DFT results

## Nb9Fe2Ru (C2/m), +2% biaxial strain in the (001) plane, other dimensions held
SevenNet-0 (machine-learned potential) results
strain energy per atom: 14.99 meV/atom
direction-averaged in-plane stress σip (positive for tension): 6.622 GPa

## CdHgSe2 (P4/mmm)
SCAN results
density of states N(E) averaged over approximately EF ± 0.2 eV: 0.306 states/eV per atom
average vF: 5.711 10⁵ m/s

## Ag6BiSb (Pmm2)
LDA results
formation enthalpy: 0.06 eV/atom

## H4PbNCl3 (R3), +3.38% shear strain between [1-100] and [0001]
LDA results
calculated lowest direct band-gap energy E_dir: 2.733 eV